Compound, System, Functional, Remark, Result
a-InZnO (In:Zn = 1:3), "Zn atom (bonded to 4 O; 3.40 Å from the defect) at an O vacancy holding one H (charge -1; as H on metal; the missing O was bonded to 1 In and 3 Zn; nearest metals Zn at 1.5 Å, Zn at 1.9 Å, In at 2.2 Å, Zn at 2.7 Å and Zn at 2.9 Å)", r2SCAN meta-GGA, "not checked against measurements; a learned potential made the glass; it may ionize in a larger cell; metals trap two of the electrons, and in HSE06 such forms are almost never as stable as charge +1; without the cell's charged background, about 0.2 eV higher per unit of positive charge; with the core hole its sign may differ", initial-state Zn 1s binding energy relative to the average for zinc in the defect-free film 0.02 eV; change in the atom's initial-state Zn 1s binding energy on introducing the defect -0.36 eV
a-GaZnO (Ga:Zn = 1:5), "Zn atom (bonded to 4 O; 3.32 Å from the defect) at interstitial H (charge -1; as H on metal; nearest metals Zn at 1.7 Å, Zn at 1.7 Å, Ga at 2.9 Å, Zn at 3.2 Å and Zn at 3.2 Å)", r2SCAN meta-GGA, "not checked against measurements; a learned potential made the glass; usually not the lowest form at this charge; without the cell's charged background, about 0.2 eV higher per unit of positive charge; with the core hole its sign may differ", initial-state Zn 1s binding energy relative to the average for zinc in the defect-free film -0.17 eV; change in the atom's initial-state Zn 1s binding energy on introducing the defect -0.26 eV
a-GaZnO (Ga:Zn = 1:2), "Zn atom (neighbours O at 1.95, 2.00, 2.05, 2.13 and 2.26 Å; nearest metal Zn at 2.95 Å), defect-free, quenched sample 4", r2SCAN meta-GGA, not checked against measurements; a learned potential made the glass, initial-state Zn 1s binding energy relative to the average for zinc in the defect-free film -0.30 eV
amorphous phase of In-Ga-Zn-O with 1:1:4 cation stoichiometry, "Zn atom (bonded to 4 O; 2.94 Å from the defect) at an O vacancy with one H 4.2 Å away (charge -1; as H on metal; the missing O was bonded to 4 Zn; the metals nearest to the vacant site are Zn at 1.5 Å, Zn at 1.7 Å, In at 2.1 Å, Zn at 2.7 Å and Zn at 3.3 Å)", r2SCAN meta-GGA, "not checked against measurements; a learned potential made the glass; it may ionize in a larger cell; metals trap two of the electrons, and in HSE06 such forms are almost never as stable as charge +1; without the cell's charged background, about 0.2 eV higher per unit of positive charge; with the core hole its sign may differ", initial-state Zn 1s binding energy relative to the average for zinc in the defect-free film -0.09 eV; change in the atom's initial-state Zn 1s binding energy on introducing the defect 0.12 eV
amorphous phase of In-Ga-Zn-O with 1:3:6 cation stoichiometry, "Zn atom (bonded to 4 O; 3.71 Å from the defect) at an O vacancy holding one H (charge -1; as H on metal; the missing O was bonded to 1 In, 1 Ga and 2 Zn; nearest metals Zn at 1.6 Å, Zn at 1.8 Å, Ga at 2.2 Å, In at 2.3 Å and Zn at 2.6 Å)", r2SCAN meta-GGA, "not checked against measurements; a learned potential made the glass; it may ionize in a larger cell; metals trap two of the electrons, and in HSE06 such forms are almost never as stable as charge +1; without the cell's charged background, about 0.2 eV higher per unit of positive charge; with the core hole its sign may differ", initial-state Zn 1s binding energy relative to the average for zinc in the defect-free film -0.11 eV; change in the atom's initial-state Zn 1s binding energy on introducing the defect -0.09 eV